First-principles data

Q: What does DFT-PBEsol give for Sn2Zr2SSe7 in P3m1 (remark: doubtful: the gap is so narrow that the bands may be inverted)?
A: The hole effective mass mh* harmonically averaged over directions is 0.264 m0.

Q: What does MACE-MPA-0 (machine-learned potential) give for O2Ta in Pa-3?
A: The isotropic aggregate VP is 5.970 km/s, the polycrystalline transverse sound velocity is 2.497 km/s and the θD^el is 377.9 K.